{"compound": "aluminum", "space_group": "Fm-3m, cubic", "system": "gallium replacing aluminum at the intrinsic stacking fault on the (111) plane", "method": "r2SCAN", "d_min(Ga–X) at the site nearest the fault plane, X = any neighboring atom [Å]": 2.831, "dNN(Ga) far from the fault [Å]": 2.834, "relaxation volume Ω_rel in the bulk-like region distant from the fault [Å3]": 0.7}
{"compound": "borosilicate glass with 4 B per 15 Si and one extra Ga atom", "system": "charge +2, mean over cells' lowest sites", "method": "r2SCAN", "remark": "this method missed its lab check; the glass is a bond-switching model", "d_min(Ga–X), X = any neighbouring atom [Å]": 1.97}